Calculated properties

missing O atom with H added, near the boundary of amorphous Al₂O₃ on amorphous In₃GaZn₂O₈, 0.4 Å from interface 2 on the amorphous Al₂O₃ side
functional: HSE06
remark: one site in one model; the passivant doesn't stay bonded at the defect; a nearby site is lower; a lower state of another sort isn't counted; includes a wider rearrangement of the stack; its depth differs with its charge; this method missed its lab check
transition level above valence band of amorphous In3GaZn2O8 (+3/+1): 2.22 eV

H interstitial near the amorphous HfO₂/amorphous In₃GaZn₂O₈ interface, within amorphous In₃GaZn₂O₈, 3.0 Å off interface 1, attached to 1 O in charge state q = +1, to 1 Hf and 1 Zn in charge state q = -1
functional: TASK
remark: one site in one model; one charge is only metastable; the glass itself may hold the carrier; its depth differs with its charge; the same calculation in HSE06 missed its lab check
transition level above valence band of amorphous In3GaZn2O8 (+1/-1): 2.25 eV